Simulation summary

1. tantalum carbide TaC (Fm-3m, cubic), freestanding 0.64 nm thick membrane with (111) surface orientation, made, 5-layer slab, Ta-terminated on both sides: RPBE on rescaled r2SCAN geometries density of states at the Fermi level 0.600 states/(eV atom)
2. titanium silicide TiSi₂ (Fddd, orthorhombic), random substitution of silicon by antimony, 11.9 defects per 100 lattice sites, i.e. 18% of the Si sublattice: LDA on PBEsol geometries density of states at the Fermi level 0.23 states/(eV atom)
3. HfN (Fm-3m), randomly placed F atoms on N sites, 2.9 per 100 lattice sites, or 6% of the N sites: LDA on PBEsol geometries density of states at the Fermi level 0.31 states/(eV atom)
4. CoSi (P213), free-standing 0.76 nm thick (111) film, 12 atomic layers, unlike faces with the top one Co-terminated and cut 0.71 Å above the next Si layer, with 3 N atoms/nm² adsorbed in an ordered layer on the top face: r²SCAN (remark: magnetic here, unlike the bulk, perhaps spuriously; functionals differ widely on its moments) density of states at the Fermi level (per atom of the conductor) 0.325 states/(eV atom)
5. Ru (P6₃/mmc, hexagonal), random substitution of ruthenium by zirconium, 3.1 defects per 100 lattice sites: LDA on PBEsol geometries density of states at the Fermi level 0.80 states/(eV atom)
6. Mo (Im-3m, cubic), random substitution of molybdenum by iridium, 12.0 defects per 100 lattice sites: GGA-PBEsol density of states at the Fermi level 0.78 states/(eV atom)
7. IrAl intermetallic (Pm-3m, cubic), random substitution of aluminum by titanium, 2.8 defects per 100 lattice sites, i.e. 6% of the Al sublattice: r2SCAN on PBEsol geometries density of states at the Fermi level 0.25 states/(eV atom)
8. WC (P-6m2), free-standing 1.28 nm thick (0001) film, 9 atomic layers, both faces W-terminated, with 6.8 H atoms/nm² adsorbed in an ordered layer on the top face: PBEsol + non-self-consistent spin-orbit coupling on rescaled r2SCAN geometries density of states at the Fermi level (per atom of the conductor) 0.304 states/(eV atom)